First-principles data

formula, space group, method, net magnetization [μB/atom]
rhombohedral Y2Fe4Co13, R3m, r2SCAN, 1.69
monoclinic C12H8Cl2MnN4, P2_1/c, r2SCAN+rVV10, 0.00